DFT results

Task: estimate the r2SCAN+rVV10 result for xenotime-type ScAsO4.
Answer: modulus of rigidity 79 GPa and modulus of elasticity in tension 204 GPa

Q: What does r2SCAN+rVV10 give for Mg(CH5N3)6(BH4)2 [R-3, #148]?
A: The modulus of rigidity is 5 GPa and the modulus of elasticity in tension is 14 GPa.

Task: estimate the r²SCAN result for NbNiB2 [Pnma, #62].
Answer: modulus of rigidity 188 GPa and modulus of elasticity in tension 463 GPa

Task: estimate the r²SCAN result for Co7NiSi16 [Fm-3m, #225].
Answer: modulus of rigidity 81 GPa and modulus of elasticity in tension 214 GPa